Task: estimate the RPBE on rescaled PBEsol geometries result for a Ni(112) slab (Fm-3m) (miscut from (111), without reconstruction) (remark: not checked against measurements).
Answer: WF 4.5 eV
Measurements on Ni (Fm-3m) find a work function of 5.35 eV.

Task: estimate the RPBE result for TiN(111), with a full layer of O in the places of the next N, and H on one O in three (remark: an idealized termination).
Answer: WF 3.6 eV